crystal & case & functional & remark & thermochemical threshold energy at 0 K [eV] \\
\hline
gas-phase ion-pair formation e⁻ + SiH2(OtBu) → SiH(OtBu)⁺ + H⁻ + e⁻ & - & B2GP-PLYP-D3(BJ)//ωB97X-D3(BJ) & not checked against measurements & 9.71 \\
dissociative electron capture by gaseous CF$_3$CH$_2$OCF$_2$CHF$_2$ to give CHF$_2$CF$_2$OCHCF$_3$ + H⁻ & parent molecule: 1,1,2,2-tetrafluoroethyl 2,2,2-trifluoroethyl ether & r²SCAN-D4//ωB97X-D3(BJ) & not checked against measurements & 3.33 \\